DFT results

Task: estimate the r2SCAN+rVV10 result for the reaction O-H* + Ru(tmm)(CO)3 → O-Ru(CO)3(tmm·H)* (Ru(tmm)(CO)3 = tricarbonyl(trimethylenemethane)ruthenium) at a full inhibitor layer of pivalic acid (bound by tBuCOOH + OH* → C5H9O2* + H2O; 0.7 per nm²) on methyl-functionalized amorphous SiO2 (model of SiOCH) with 2.8 Si-CH3/nm² and 1.4 OH/nm² (1.45 nm² supercell) (remark: one patch of a glass that a learned potential made; the slab may have a lower form).
Answer: reacting H-C distance at the transition state 1.94 Å, reacting Ru-O distance at the transition state 2.73 Å, reacting O-H distance at the transition state 0.98 Å and reacting Ru-C distance at the transition state 3.14 Å

Task: estimate the r2SCAN+rVV10 result for the reaction N-H* + Ru(EtCp)2 → N-Ru(EtCp)* + EtCpH (Ru(EtCp)2 = bis(ethylcyclopentadienyl)ruthenium) at a full inhibitor layer of acetic acid (bound by AcOH + NH2* → C2H3O2* + NH3; 4.3 per nm²) on a-Si3N4 surface bearing 4.3 NH2 groups and 4.3 NH groups per nm² (1.16 nm² supercell) (remark: a spectator ligand has slipped on or left its metal; one patch of a glass that a learned potential made; the slab has a lower form).
Answer: reacting H-C distance at the transition state 2.57 Å, reacting Ru-N distance at the transition state 2.14 Å, reacting N-H distance at the transition state 1.41 Å, d(Ru–C)_TS, shortest of 5 reacting pairs 2.13 Å and transition-state Ru···C separation, maximum of 5 reacting pairs 2.39 Å

Task: estimate the r2SCAN+rVV10 result for the reaction O-H* + Ru(tmm)(CO)3 → O-Ru(CO)3(tmm·H)* (Ru(tmm)(CO)3 = tricarbonyl(trimethylenemethane)ruthenium) at a full inhibitor layer of trimethoxy(propyl)silane (bound by Si(nPr)(OMe)3 + H* → SiC5H13O2* + CH4O; 2.0 per nm²) on a-TiO2 with an OH site density of 4.1 sites/nm² (1.46 nm² supercell) (remark: one patch of a glass that a learned potential made).
Answer: reacting H-C distance at the transition state 1.23 Å, reacting Ru-O distance at the transition state 3.15 Å, reacting O-H distance at the transition state 1.49 Å and reacting Ru-C distance at the transition state 2.52 Å

Task: estimate the r2SCAN+rVV10 result for the reaction O-H* + Mo(PhEt)2 → O-Mo(PhEt)(PhEt·H)* (Mo(PhEt)2 = bis(ethylbenzene)molybdenum) at a full inhibitor layer of bis(dimethylamino)dimethylsilane (bound by SiMe2(NMe2)2 + H* → SiC4H12N* + C2H7N; 1.8 per nm²) on amorphous Al2O3 with 7.2 OH per nm² (1.11 nm² cell) (remark: a spectator ligand has slipped on or left its metal; an unconfirmed saddle; one patch of a glass that a learned potential made; the slab has a lower form).
Answer: reacting H-C distance at the transition state 1.38 Å, reacting Mo-O distance at the transition state 2.13 Å, reacting O-H distance at the transition state 1.45 Å and reacting Mo-C distance at the transition state 2.16 Å